At the DFT-r2SCAN level, a Br atom occupying a Se lattice site (Br_Se) in ordered Mg₀.₁₂₅Zn₀.₈₇₅Se (F4̄3m, cubic) (ordered alloy, 16e site, 3 Zn + 1 Mg neighbours at a mean 2.47 Å) shows a nearest-neighbor Br-Mg distance (charge state +1) of 2.61 Å and a magnitude of the Br displacement from its lattice site for defect charge +1 of 0.02 Å.